{"compound": "CdKO2Rb", "space_group": "I4mm", "method": "r2SCAN", "hole effective mass mh* harmonically averaged over directions [m_0]": 2.129}
{"compound": "Cs4H4S2SeTe", "space_group": "Cm", "method": "r2SCAN", "remark": "doubtful", "hole effective mass mh* harmonically averaged over directions [m_0]": 1.095}
{"compound": "ordered Ga0.5Al0.5Sb", "space_group": "Pmc2_1", "method": "PBEsol", "hole effective mass mh* harmonically averaged over directions [m_0]": 0.119, "polycrystalline shear modulus in the Voigt-Reuss-Hill approximation [GPa]": 29.64, "E_Hill [GPa]": 74.92, "νH": 0.264, "HV (empirical estimate) [GPa]": 4.475, "measured": "Ga0.5Al0.5Sb (alloy, F-43m): Knoop hardness = 335 kgf/mm² (polycrystal)"}
{"compound": "CuH2K", "space_group": "I-42d", "method": "MS1", "hole effective mass mh* harmonically averaged over directions [m_0]": 0.715}
{"compound": "CuZnHgBS4", "space_group": "I-4", "method": "LDA", "hole effective mass mh* harmonically averaged over directions [m_0]": 0.607, "maximum zone-centre phonon frequency ω_max of the modelled cell [cm⁻¹]": 662.0}
{"compound": "AsB2Ga4N4P", "space_group": "Cm", "method": "SCAN+rVV10", "hole effective mass mh* harmonically averaged over directions [m_0]": 0.310, "mixing enthalpy with respect to Imm2 Ga2BN2P and Imm2 Ga2BN2As [meV per atom]": 1.668}
{"compound": "I3In2Na", "space_group": "Immm", "method": "SCAN+rVV10", "hole effective mass mh* harmonically averaged over directions [m_0]": 0.444}
{"compound": "Sc2SeTe2", "space_group": "Cc", "method": "r2SCAN", "hole effective mass mh* harmonically averaged over directions [m_0]": 0.248, "mixing enthalpy with respect to R-3c Sc2Se3 and R-3c Sc2Te3 [meV per atom]": 28.22}
{"compound": "Be2SeTe", "space_group": "I-42d", "method": "OFR2", "hole effective mass mh* harmonically averaged over directions [m_0]": 0.423}
{"compound": "O5SeTi3", "space_group": "P31m", "method": "GFN1-xTB (tight binding)", "remark": "doubtful: it relaxed to a cell whose proportions differ from the given one's by over 8%", "hole effective mass mh* harmonically averaged over directions [m_0]": 1.314}
{"compound": "Lu5O12TlW", "space_group": "P1", "method": "r2SCAN", "remark": "doubtful", "hole effective mass mh* harmonically averaged over directions [m_0]": 1.688}
{"compound": "Br6Ga2Pb", "space_group": "R3", "method": "GLLB-SC", "hole effective mass mh* harmonically averaged over directions [m_0]": 1.398}
{"compound": "AgBr6GeTl", "space_group": "P312", "method": "TASK", "hole effective mass mh* harmonically averaged over directions [m_0]": 1.411}
{"compound": "BeMgS6Zn4", "space_group": "P3m1", "method": "r2SCAN", "hole effective mass mh* harmonically averaged over directions [m_0]": 0.564}
{"compound": "BeCd3S2Se2", "space_group": "R3m", "method": "r2SCAN", "hole effective mass mh* harmonically averaged over directions [m_0]": 0.407}
{"compound": "ordered ZnGe0.5Si0.5P2", "space_group": "I-42m", "method": "r2SCAN", "hole effective mass mh* harmonically averaged over directions [m_0]": 0.251}
{"compound": "chalcopyrite GaLiSe2", "method": "HISS+SOC", "hole effective mass mh* harmonically averaged over directions [m_0]": 0.446, "polycrystalline shear modulus in the Voigt-Reuss-Hill approximation [GPa]": 21.01, "E_Hill [GPa]": 54.06, "elastic constant C11 [GPa]": 60.92, "elastic constant C12 [GPa]": 26.30, "elastic constant C13 [GPa]": 36.67}
{"compound": "In5Sb3Te3", "space_group": "Pmm2", "method": "r2SCAN", "remark": "doubtful: the gap is so narrow that the bands may be inverted", "hole effective mass mh* harmonically averaged over directions [m_0]": 0.370}
{"compound": "Ca2PI", "space_group": "R3m", "method": "TASK", "hole effective mass mh* harmonically averaged over directions [m_0]": 1.142}
{"compound": "ordered NI0.5Br0.5Cl", "space_group": "P-1", "method": "TASK", "remark": "doubtful", "hole effective mass mh* harmonically averaged over directions [m_0]": 1.569}
{"compound": "ordered Cs0.5Rb0.5LiMgO2", "space_group": "Cm", "method": "PBEsol+D3", "remark": "doubtful", "hole effective mass mh* harmonically averaged over directions [m_0]": 2.664}
{"compound": "F4KMgTl", "space_group": "I4mm", "method": "optB88-vdW", "hole effective mass mh* harmonically averaged over directions [m_0]": 1.145}
{"compound": "GaIrMgTi", "space_group": "F-43m", "method": "WC", "hole effective mass mh* harmonically averaged over directions [m_0]": 0.712}
{"compound": "BaGe2I6", "space_group": "R-3m", "method": "rVV10", "hole effective mass mh* harmonically averaged over directions [m_0]": 2.136, "polycrystalline shear modulus in the Voigt-Reuss-Hill approximation [GPa]": 8.22, "E_Hill [GPa]": 21.26, "elastic constant C11 [GPa]": 30.74, "elastic constant C12 [GPa]": 11.51}